We ran r²SCAN on Sn2MgBr6 (space group #162) and found that its mean electronic relative permittivity is 4.857 and its long-wavelength refractive index (mean over directions) is 2.204.
When Al4CuAu (space group #97) is calculated with PET-OMat-S (machine-learned potential) (remark: without LO-TO splitting), the top optical phonon is 277 cm-1.
We ran LDA on the (11-20) surface of NaKCl2 (space group R-3m) (10.6 Å film) and found that its calculated band gap is 4.08 eV.
When alpha-gallia(0001) surface (space group #167) (9.1 Å thick film) is calculated with PBE+D3(BJ), the ionization energy is 6.80 eV.
We ran GGA-PBEsol on Ag substituting for Si in GeSiO4 (space group Cmmm) (under -1.5% of biaxial strain in the (001) plane ({001} on the underlying tetragonal axes), 1 in 8) and found that its net spin moment of the cell is 1 μB and its largest spin moment on one atom is 0.309 μB.
When ordered AlAs0.8Sb0.2(11-20) surface (space group #160) (4.1 Å thick film) is calculated with GGA-PBEsol, the electron affinity is 3.80 eV.
When a neutral Cu-on-Sr antisite defect (Cu_Sr) in ordered Sr0.5Ca0.5CuO2 (space group #139) (32-atom cell, chemical potentials of the pure elements) is calculated with PET-OMat-S (machine-learned potential), the defect formation energy is 6.48 eV.
When B20 manganese monosilicide(001) surface (6.8 Å thick film) is calculated with GGA-PBE, the mean distance to the nearest neighbour is 2.356 Å, the distance between the film's outermost nuclei is 5.334 Å and the shortest distance between two atoms is 2.340 Å.
We ran GGA-PBEsol on Ta2HfSi6(001) surface (space group #21) (6.6 Å thick film) and found that its work function is 4.18 eV.
We ran PBEsol+D3(BJ) on Cd-site Al (Al_Cd) in hexagonal cadmium(II) sulfide (1 out of 18) (remark: doubtful: it includes the strain energy of another functional's geometry) and found that its substitution energy is -0.05 eV.
When In4AgNi3Co3Pd (space group #6) is calculated with GGA-PBE, the density of states within about 0.4 eV of the Fermi level is 0.961 states/eV per atom, the spin polarisation near the Fermi level is -39.70 % and the largest spin moment on one atom is 1.526 μB.
When ordered Cd0.75Hg0.25Se0.25Te0.75 (space group #160) is calculated with PET-MAD-S 1.6 (machine-learned potential), the lowest optical phonon at the zone centre (negative if imaginary) is 19.30 cm⁻¹.